Simulation summary

| crystal | method | remark | result |
|---|---|---|---|
| isolated Ta(ads) on biaxially strained W(110) (ε = −1.5%, compressive) | RPBE | not checked against measurements | surface migration energy by the hopping mechanism, easiest direction 0.699 eV |
| a single Al adatom on Al(111) with Ga in a quarter of its top layer | r²SCAN+rVV10 | not checked against measurements; the added element's arrangement is assumed | surface migration energy by the hopping mechanism, easiest direction 0.068 eV; activation barrier for atomic exchange between the adatom and the surface layer 0.464 eV |